Compound & Space group & System & Functional & Remark & Result & observed \\
\hline
BAl3As4 & Amm2 & Amm2 order & DFT (PBEsol) & - & lattice parameter a 3.842 Å; lattice parameter b 7.747 Å; unit-cell edge length c 11.02 Å; density 3.962 g/cm3; mean nearest-neighbour (NN) spacing 2.276 Å & - \\
MnFe$_2$Ni$_2$ & P4/mmm & - & DFT (PBE) & doubtful & lattice parameter a 2.499 Å; unit-cell edge length c 17.98 Å; density 8.399 g/cm3; mean nearest-neighbour (NN) spacing 2.499 Å; shortest Ni–neighbor distance in the first coordination shell 2.499 Å; maximum distance from Ni to its first-shell neighbors 2.528 Å & - \\
HfNbN$_2$ & C2/m & +2.4% uniaxial strain along [100] & DFT (PBE) & - & lattice parameter a 12.53 Å; lattice parameter b 3.052 Å; unit-cell edge length c 5.328 Å; density 10.93 g/cm3; mean nearest-neighbour (NN) spacing 2.223 Å; shortest Hf–neighbor distance in the first coordination shell 2.232 Å & - \\
C15 CaAl$_2$ & - & - & DFT (PBEsol) & - & lattice parameter a 7.937 Å; density 2.499 g/cm3; mean nearest-neighbour (NN) spacing 2.968 Å; shortest Ca–neighbor distance in the first coordination shell 3.290 Å; maximum distance from Ca to its first-shell neighbors 3.437 Å & a = 8.038 Å (Cu2Mg type), density = 2.405 g/cm³ (X-ray density) \\
NbMoS$_4$ & P$\bar{6}$m2 & -0.75% uniaxial strain along [11-20] & PBE+D3(BJ) & - & lattice parameter a 3.223 Å; unit-cell edge length c 11.95 Å; density 4.920 g/cm3; mean nearest-neighbour (NN) spacing 2.428 Å; shortest Nb–neighbor distance in the first coordination shell 2.445 Å; maximum distance from Nb to its first-shell neighbors 2.450 Å & - \\
KBaVO3 & Cmce & - & PBE+U & - & lattice parameter a 5.943 Å; lattice parameter b 11.72 Å; unit-cell edge length c 13.05 Å & - \\
rubidium-intercalated graphite (RbC$_8$) & - & at 16 GPa & r2SCAN meta-GGA & - & lattice parameter a 4.868 Å; lattice parameter b 8.433 Å; unit-cell edge length c 19.49 Å; density 3.014 g/cm3; mean nearest-neighbour (NN) spacing 1.559 Å; shortest Rb–neighbor distance in the first coordination shell 2.814 Å & RbC8 (KC8 type, Fddd): a = 4.94, c = 22.73 Å (on the paper's own axes) \\
WMoN$_2$ & Imm2 & - & r2SCAN meta-GGA & - & lattice parameter a 2.851 Å; lattice parameter b 11.44 Å; unit-cell edge length c 4.951 Å; density 12.66 g/cm3; mean nearest-neighbour (NN) spacing 2.165 Å; shortest Mo–neighbor distance in the first coordination shell 2.166 Å & - \\